CaN₂ (calcium diazenide), slab model of the (100) surface, about 9 Å thick, with magnesium in place of the outermost calcium | PBE | mean distance to the nearest neighbour: 1.609 Å | height between the outermost atoms: 7.436 Å | distance from a replaced site to the nearest atom of the rest of the film: 2.189 Å
CsCl-type rubidium chloride(110) slab, film thickness 8.2 Å | PBEsol | mean distance to the nearest neighbour: 3.337 Å | distance between the film's outermost nuclei: 5.460 Å | shortest distance between two atoms: 3.323 Å